crystal & space group & case & functional & remark & net spin moment of the cell [μB] & largest spin moment on one atom [μB] \\
\hline
potassium nickel bromide K₂NiBr₅ & #107 & Te_{Br} center (5-fold site), 1/20 substitution & PBEsol+U & doubtful: the moment doesn't fit the electron count, so bands are partly filled on this k-mesh & 3.457 & 1.257 \\
keatite (silica) & - & Pd_{Si} center (site 1 of 2), 1/12 substitution & r²SCAN & - & 2 & 0.756 \\
MgP₂H₁₀O₁₀ & #2 & Ge_{P} center, 1/4 substitution & rVV10 & - & 1 & 0.101 \\
Hf2TiS5Se & - & Sb substituting for Hf (next to 6 S) in a sheet, 25% Sb & LDA & doubtful & 0.329 & 0.043 \\
tristrontium dibismuthide & #167 & neutral Hᵢ center, 30 atoms/cell & r²SCAN & - & 1 & 0.316 \\
B-vanadium pentoxide & - & Rh_{V} center, 1/8 substitution & r2SCAN+D3(BJ) & - & 2 & 0.774 \\
tetragonal tungsten trioxide & #130 & Hf_{W} center, 1/8 substitution & r²SCAN & doubtful: the cell isn't fully relaxed & 1.779 & 0.166 \\
francium indium oxide FrInO₂ & #122 & neutral V_{Fr} center, 32 atoms/cell & r²SCAN & - & 1 & 0.070 \\
niobium oxytriiodide & #5 & Mo_{Nb} center, 1/6 substitution & SCAN+rVV10 & - & 0.998 & 0.814 \\
Hg₄Se₃Te & #31 & neutral V_{Hg} center (site 1 of 3), 32 atoms/cell & PBEsol & doubtful: the moment doesn't fit the electron count, so bands are partly filled on this k-mesh & 1.094 & 0.055 \\
Zr₃GeO₈ & #121 & Mn_{Zr} center (8-fold site), 1/6 substitution & r²SCAN & - & 3 & 3.075 \\
layered perovskite K₂SrTa₂O₇ & - & neutral V_{O} center (site 1 of 3), 24 atoms/cell & PBEsol & doubtful: the moment doesn't fit the electron count, so bands are partly filled on this k-mesh & 1.125 & 0.118 \\